PBEsol + Landauer transport predicts that N at the Σ3 (112) coherent twin (symmetric tilt about [1-10]) in bcc Mo (interstitial solute, areal density 2.74 nm⁻²) (remark: the same calculation in r2SCAN missed its lab check on pure metals' clean boundaries) has an additional specific resistance due to the solute of 0.12 fΩ m², a RA of 0.762 fΩ m², a mean electron reflectivity of 48.6 % and a Landauer conductance per unit cross-sectional area of 0.6374 ×10¹⁵ S/m².